crystal	system	method	remark	⁶⁷Zn quadrupolar coupling constant C_Q [MHz]
amorphous InGaZnO4	Zn atom (bonded to 4 O at 1.89 to 1.99 Å), defect-free, quenched sample 4	LAK on r2SCAN geometries	such values missed their lab check; a learned potential made the glass	22.7